Computed values

| compound | system | theory | remark | result |
|---|---|---|---|---|
| clean (110) surface of W | reaction Ti(NMe2)4 → Ti(NMe2)3* + NMe2* (dissociative adsorption), A = 1.13 nm² per surface cell | r²SCAN+rVV10 | not checked against measurements | precursor-state adsorption energy before reaction (negative = bound) -3.84 eV; E_rxn (product vs. separated reactants) -3.52 eV; E_rxn at the most stable site found (product vs. separated reactants) -4.30 eV |
| bond-breaking step that turns adsorbed AlH2Cl into adsorbed AlH2 plus chlorine adatom on Al/Ni-terminated NiAl(110) | - | harmonic transition-state theory on rev-vdW-DF2 | this method missed its lab check on barriers; no saddle was found on the path | log10 k_f(200 °C) in s⁻¹ 8.4; log10 k_f(300 °C) in s⁻¹ 9.4; log10 k_f(400 °C) in s⁻¹ 10.1; log10 of the backward rate constant in site⁻¹ s⁻¹ at 300 °C and unit coverages 13.1; common logarithm of the reaction probability per molecule striking the surface from the gas at 300 °C 0.0 |